PBEsol ΔSCF on r²SCAN+rVV10 geometries predicts that a Ru atom (in a molecule with no bond to the surface; bonded to 10 C) of intact adsorbed Ru(EtCp)2 on Ru(0001), with a full layer of H in fcc hollows (coverage 0.99 per nm²) (remark: its lab check passed, but had no case like this; a charge-transfer final state, so the main line may lie higher; less sure for a transition metal in a compound) has an EB(Ru 3d5/2) (EF = 0, calibrated to one experimental line) of 279.83 eV and a ruthenium 3d5/2 core-electron binding energy shift (ΔCEBE) from the same level in the substrate of -0.17 eV.